Calculated properties

With r2SCAN, we obtain for an O vacancy decorated with 2 H atoms in the interfacial region of orthorhombic Hf<sub>0.5</sub>Zr<sub>0.5</sub>O<sub>2</sub>(100) on amorphous SiO<sub>2</sub> (within non-crystalline SiO<sub>2</sub>, 1.9 Å from interface no. 1) (remark: one site in one model; the passivant doesn't stay bonded at the defect; not checked against measurements) a binding energy (positive if bound) relative to 2 separate atoms of interstitial H 2.8 Å into the amorphous SiO2 (Fermi level at mid-gap of orthorhombic Hf0.5Zr0.5O2) of 1.07 eV.
Calculations on a Ga atom (bonded to 5 O; 3.94 Å from the defect) at an O vacancy (charge 0; the missing O was bonded to 2 In, 1 Ga and 1 Zn; nearest metals Ga at 2.2 Å, Zn at 2.2 Å, In at 2.3 Å, In at 2.6 Å and In at 3.0 Å) in amorphous indium gallium zinc oxide with an atomic ratio of In:Ga:Zn = 2:1:1 with HSE06 on r2SCAN geometries (remark: such values missed their lab check; a learned potential made the glass; includes a lasting rearrangement of the glass) yield a ⁷¹Ga QCC (C_Q) of 10.1 MHz.
With r2SCAN+rVV10, we obtain for the reaction Mg-O + NH3 → Mg-NH2 + H-O of one molecule with one Mg-O bond in glassy CaMgSi<sub>2</sub>O<sub>6</sub> (at one 2.1 Å bond picked for a low transition state, with the attacked Mg bonded to 5 O, and the leaving O to 1 Si, 2 Mg and 1 Ca at angles of 94°, 96° and 163° to the bond) (remark: not checked against measurements; a learned potential made the glass; other bonds change too; the search is unsure in glasses with a metal) a pre-reaction complex (PRC) formation energy from the free gas molecule and the empty glass host of -0.48 eV.
Calculations on Ti<sub>5</sub>Si<sub>3</sub> (pentatitanium trisilicide) (space group P6<sub>3</sub>/mcm) (Mn<sub>5</sub>Si<sub>3</sub>-type crystal, [0001] tensile test, cell otherwise free to relax) with r2SCAN (remark: run without spin, though a magnetic state lies lower at the highest stress; past the first instability in r2SCAN) yield a σ<sub>true</sub> at 10% tensile strain of 19.4 GPa, a σ<sub>true</sub> at 12.5% tensile strain of 22.1 GPa, a σ<sub>true</sub> at 15% tensile strain of 23.9 GPa, a σ<sub>true</sub> at 17.5% tensile strain of 25.1 GPa, a σ<sub>true</sub> at 20% tensile strain of 25.7 GPa and a σ<sub>true</sub> at 22.5% tensile strain of 25.8 GPa.
Calculations on a W-for-Al substitution in AlN (aluminium nitride) (charge +1, spin 1, about C3v symmetry, nucleus: Al with 4 N at 1.89 to 1.91 Å, 3.26 Å from the atom with the most spin, mean of 3 alike) with r2SCAN on HSE06 geometries (remark: the isotropic part lacks core polarization) yield a ²⁷Al Fermi contact coupling A<sub>iso</sub> of 10.2 MHz and a b(²⁷Al) = (A<sub>∥</sub> − A<sub>iso</sub>)/2 of 0.99 MHz.
Calculations on AlCl3 adsorbed on the mixed aluminum/scandium-terminated (111) face of Al3Sc already covered with 8.6 chlorine atoms per square nanometer (surface cell area 1.16 nm²) with rev-vdW-DF2 (remark: this method missed its lab check on clean surfaces; an adsorbed state may be short-lived; it binds differently on the clean surface) yield an adsorption energy relative to that on the clean surface (positive = destabilized) of 1.44 eV.
Calculations on Cr on Al's site in rhombohedral LaAlO3 (space group R-3c) (net spin 2 μB at charge +1 and 3 μB at charge 0) with DD-r2SCAN yield a configuration coordinate displacement ΔQ for the +1/0 transition of 1.57 amu^½ Å and a ΔR<sub>max</sub> between charge states +1 and 0 of 0.09 angstrom.
With RPBE ΔSCF on r2SCAN+rVV10 geometries, we obtain for a surface Ta atom (bonded to 5 N and H, and to C of the adsorbate; 0.6 Å below the adsorbate-free surface's top heavy atom; one of 2 alike) beside intact adsorbed AlEt3 on uncovered, distorted (100) face of TaN in its cubic phase (surface concentration Γ = 0.65 nm⁻²) (remark: its lab check passed, but had no case like this; the thin slab distorts; the surface is metastable, as it has a lower form; the slab is probably too thin, so it may be 0.4 eV off; its calibration, in a metal, may not carry over) an E<sub>B</sub>(Ta 4f7/2) (E<sub>F</sub> = 0, calibrated to one experimental line) of 23.74 eV.
With ωB97M-V//ωB97X-D3(BJ), we obtain for the gas-phase dissociative ionization e⁻ + Cu(MeCp)2 → Cu(MeCp)⁺ + MeCp + 2 e⁻ (remark: not checked against measurements) a 0 K thermochemical threshold energy of 9.17 eV.
With r2SCAN, we obtain for an O atom (bonded to 1 In and 2 Ga; 3.09 Å from the defect) at an O vacancy with two H 3.5 and 4.1 Å away (charge 0; as two H on metals; the missing O was bonded to 1 In and 2 Ga; the metals nearest to the vacant site are Ga at 2.0 Å, In at 2.0 Å, Ga at 2.3 Å, In at 3.0 Å and In at 3.5 Å) in amorphous In-Ga oxide (In:Ga = 1:2) (remark: such values missed their lab check; a learned potential made the glass) a ¹⁷O NMR quadrupolar coupling parameter C_Q of 5.08 MHz and a quadrupolar asymmetry of 0.42.
Calculations on an O atom (neighbours Ga at 1.84 Å (which has 4 O), In at 2.19 Å (5 O), In at 2.44 Å (5 O), In at 2.44 Å (6 O); 2.33 Å from the defect) at an O vacancy (charge 0; the missing O was bonded to 2 In and 2 Ga; nearest metals Ga at 1.6 Å, In at 2.1 Å, Ga at 2.2 Å, In at 2.4 Å and Ga at 3.4 Å) in amorphous In-Ga oxide (In:Ga = 2:1) with r2SCAN (remark: not checked against measurements; a learned potential made the glass; the structure isn't a minimum in HSE06; with the core hole its sign may differ) yield an initial-state O 1s binding energy relative to the average for oxygen in the defect-free film of 0.27 eV and a defect-induced initial-state shift in the O 1s binding energy of the same atom of 0.61 eV.
With r2SCAN with semicore states, we obtain for an O atom (bonded to 4 In at 2.15 to 2.23 Å) in non-crystalline In-Ga oxide of metal composition In:Ga = 3:1 (quenched sample no. 7, free of defects) (remark: such values missed their lab check; a learned potential made the glass) a ¹⁷O NMR quadrupolar coupling parameter C_Q of -2.17 MHz.
Calculations on a shorted metal-ferroelectric-metal structure of Pca2_1 Hf<sub>0.5</sub>Zr<sub>0.5</sub>O<sub>2</sub>(111) with Ru(0001) as top and bottom electrodes (6 cation planes thick, ordered alloy, hcp Ru strained to fit the film, abrupt single-domain model, polarization counted from cubic fluorite, with In in place of all the outermost cations and 1/2 O removed for each outermost cation at its top interface, polarized toward the top interface) with RPBE on r2SCAN+rVV10 geometries (remark: not checked against measurements) yield a Δ(E<sub>CBM</sub> − E<sub>F</sub>) at the top interface relative to the stoichiometric termination of 0.85 eV.
Calculations on an O atom (in C3H7O2V; bonded to V) of the adsorbed product of the step O-VO(OiPr)2* + H → O-VO(OiPr)* + iPrOH (earlier: VO(OiPr)3 binds at O-H and loses OiPr as iPrOH) on (101) surface of α-cristobalite SiO<sub>2</sub> with a single-silanol density of 4.9 nm⁻² (surface concentration Γ = 0.61 nm⁻²) with PBEsol ΔSCF on r2SCAN+rVV10 geometries (remark: not checked against measurements; the product may have lower forms) yield a core-level O 1s binding-energy shift (relative to O bonded to V in gaseous VO(OiPr)3) of -0.31 eV.
Calculations on B on Si's site near the interface of SiO2 on Si(001) (model 2) (d<sub>int</sub> = 2.8 Å (in Si, from interface #1)) with TASK (remark: one site in one model; shallow levels aren't counted; includes a wider rearrangement of the stack) yield a stable charge state throughout the Si band gap of -1 e.
Calculations on cluster of 3 Nb atoms on Al(111) (putative global minimum, unreacted with the surface) with RPBE (remark: the same calculation in r2SCAN+rVV10 missed its lab check) yield a per-atom dissociation energy of the supported cluster into isolated adatoms of 1.39 eV, a per-atom energy with the bulk metal as zero of 1.40 eV and an E<sub>b</sub>/n relative to isolated gas-phase atoms (positive = bound) of 4.98 eV.
Calculations on polar orthorhombic ZrO<sub>2</sub> (space group Pca2_1) with 3.12% of the cations replaced by Ba and 6.25% by Ta (zero pressure, single Zr<sub>29</sub>Ta<sub>2</sub>BaO<sub>64</sub> SQS realization, uniform (no nucleation or domain walls) switching through the tetragonal phase) with PBEsol (remark: not checked against measurements) yield an energy barrier to polarisation reversal, ΔE<sub>b</sub> of 43.4 meV per formula unit, an E<sub>reversed</sub> − E<sub>initial</sub> (dopants fixed in place) of -5.7 meV per formula unit and a half the switched polarization along c of 54.2 μC/cm².
Calculations on an In atom (bonded to 5 O and 1 H; to 5 O without the defect; 2.27 Å from the defect) at interstitial H (charge -1; as H on metal; nearest metals In at 1.8 Å, In at 2.3 Å, In at 2.5 Å, In at 3.1 Å and In at 3.1 Å) in amorphous In-Zn oxide (In:Zn = 5:1) with LAK on r2SCAN geometries (remark: such values missed their lab check, which had only other elements; a learned potential made the glass; usually not the lowest form at this charge; includes a lasting rearrangement of the glass; the sign means little, as η is near 1) yield a ¹¹⁵In quadrupolar coupling constant C_Q of 284 MHz.
With ωB97M-V//r2SCAN+rVV10 with a CCSD(T) cluster correction, we obtain for the etch step (*C)2(*CH)CH + H(g) → (*C)(*CH)CH2 + *C• (H• breaking the C-C back bond) on diamond(100)-2×1 with two H per surface dimer, one on each atom (A = 1.01 nm² per surface cell) (remark: this method missed its lab check on barriers; semilocal DFT tends to lower or remove radicals' barriers) an activation energy from the adsorbed state of 1.79 eV, an energy of the TS referenced to the separated reactants of 1.81 eV, a reverse activation barrier, E<sub>a</sub>,rev of 1.03 eV and a max_(i<j) (E<sub>j</sub> − E<sub>i</sub>) along the reaction path of 1.81 eV.
With r2SCAN+rVV10, we obtain for a short-circuited Ru(0001)/wurtzite Al<sub>0.67</sub>Sc<sub>0.33</sub>N(0001)/Ru(0001) capacitor (8 cation planes thick, ordered alloy with zigzag chains of the rarer cation, hcp Ru strained to fit the film, abrupt single-domain model, with 1/3 N added for each outermost cation at its top interface, polarized away from the top interface, planes counted from the interface that the polarization points away from) (remark: not checked against measurements) an average Bader charge of the cations in cation plane 7 of 2.23 e and an average Bader charge of the cations in cation plane 8 of 2.13 e.
With LC-ωPBE-D3(BJ)/SMD//B3LYP-D4, we obtain for Si–H bond cleavage in SiH(SiH<sub>3</sub>)<sub>2</sub>-H (Si cluster model) by H2O in aqueous solution (associative route in pure H₂O, 6 explicit waters in addition to the reactants) (remark: this method missed its lab check) a relative Gibbs energy of the pre-reactive complex (25 °C, separated reactants as zero) of 21.8 kJ/mol, a free energy of the adduct intermediate relative to the isolated reactants at 25 °C of 103.3 kJ/mol, a G<sub>rel</sub> of TS2 (Si-H scission, 2 H transfers, T = 25 °C, isolated reactants as zero) of 109.6 kJ/mol and a free energy of the product complex with respect to the isolated reactants at 25 °C of -22.1 kJ/mol.
With r2SCAN, we obtain for a Ga atom (neighbours O at 1.77, 1.82 and 1.88 Å; H at 1.60 Å; nearest metal Zn at 2.93 Å; 1.59 Å from the defect) at an O vacancy holding one H (charge +1; as H on metal; the missing O was bonded to 2 Ga and 1 Zn; nearest metals Ga at 1.6 Å, Ga at 2.0 Å, Zn at 2.5 Å, Zn at 3.1 Å and Zn at 3.3 Å) in non-crystalline Ga-Zn oxide of metal composition Ga:Zn = 1:1 (remark: not checked against measurements; a learned potential made the glass; without the cell's charged background, about 0.2 eV higher per unit of positive charge; with the core hole its sign may differ) an initial-state Ga 1s binding energy relative to the average for gallium in the defect-free film of 0.42 eV and a defect-induced initial-state shift in the Ga 1s binding energy of the same atom of 0.90 eV.
With r2SCAN, we obtain for a defect pair of a Li-for-Ga substitution and an In-for-Ga substitution in GaN (gallium mononitride) (charge -2, Cs symmetry, local vibrational mode: the 4th highest of 9, in a phonon gap) (remark: its lab check passed, but had no case like this) a harmonic wavenumber of 516 1/cm.
With r2SCAN with HSE06 band edges, we obtain for a Ni interstitial defect in cubic zinc monosulfide (remark: a lower state may be missing) a zero-phonon line for electron capture in charge state +1 of 1.69 eV, a reorganization energy for electron capture by the q = +1 defect of 0.35 eV, a mean phonon energy ħω for electron capture at q = +1 of 26 meV, a lower bound on the Huang–Rhys factor S for electron capture in charge state +1 of 13.4, a classical barrier for electron capture by multiphonon emission at a center of charge +1 of 1.29 eV and a PL FWHM (300 K, electron capture, initial charge +1) of 0.33 eV.